DFT results

| Formula | System | Functional | Remark | Layer-averaged cation Bader charge (cation layer 1) [e] | Layer-averaged cation Bader charge (cation layer 2) [e] | Layer-averaged cation Bader charge (cation layer 3) [e] | Layer-averaged cation Bader charge (cation layer 4) [e] | Layer-averaged cation Bader charge (cation layer 5) [e] | Layer-averaged cation Bader charge (cation layer 6) [e] |
|---|---|---|---|---|---|---|---|---|---|
| shorted MIM capacitor with a wurtzite Al0.67Sc0.33N(0001) dielectric and Al(001) electrodes | fcc aluminum constrained to the film's in-plane cell, ordered alloy 8 cationic layers thick with minority cations along zigzag chains, one domain, sharp interfaces, polarization directed away from the electrode next to the first layer | r2SCAN+rVV10 | not checked against measurements; an electrode reconstructed | 2.21 | 2.22 | 2.22 | 2.23 | 2.23 | 2.22 |
| short-circuited metal-ferroelectric-metal capacitor of P4mm KNbO3(001) with NbO2-terminated SrNbO3(001) as the metal | 17 cation planes thick, ending in KO, cubic perovskite SrNbO3 strained to fit the film, abrupt single-domain model, polarity named as it started, planes counted from the interface that the polarization points away from | r2SCAN+rVV10 | not checked against measurements; the film lost most of its polarization as it relaxed | 0.83 | 2.80 | 0.83 | 2.83 | 0.83 | 2.83 |